Computed values

According to r2SCAN, Zn$_{2}$Sn$_{2}$SbP$_{3}$ in #5 has a ΔE for the lowest-energy site swap of two unlike atoms of 0.68 eV.

At the r2SCAN level, Gd$_{3}$Y$_{13}$O$_{24}$ in #1 shows an enthalpy of formation of -3.84 eV/atom.

At the G0W0 from r²SCAN level, MgAl2GeN4 in I-42m shows an offset of the lowest direct bandgap above the fundamental bandgap in one-shot GW before excitonic corrections of 0.00 eV.

At the r²SCAN+rVV10 level, GaAl$_{4}$Sb$_{5}$ in #44 shows a flatness of the minimum-surface-energy crystal shape of 1.04.